Cu2O(100) with 5.6 bridging OH per nm² (a model of copper's native oxide) versus methylated amorphous SiO2 (a model of SiOCH), with 2.8 Si-CH3 and 1.4 OH per nm², initial uptake of bis(ethylcyclopentadienyl)ruthenium after the inhibitor acetylacetone (enol) (100 Pa; a layer with a one-molecule gap in each cell wherever it stays), precursor at 10 Pa by transition-state theory on optB88-vdW//r2SCAN+rVV10 (no better than guessing on published processes) (remark: r2SCAN+rVV10 missed its lab check on sticking probabilities; first steps on ideal surfaces, not a film's selectivity; one patch of a glass that a learned potential made; the limits are for a further step that takes 1 s or no time; the slab may have a lower form; this approach missed its lab check on selectivity; uptake on SiOCH may be too high; uptake on oxidised Cu may be too low) -> lower limit of log10 of the uptake rate on oxidised Cu over that on SiOCH at 150 °C 4.7, upper limit of log10 of the uptake rate on oxidized Cu over that on SiOCH at 150 °C 8.4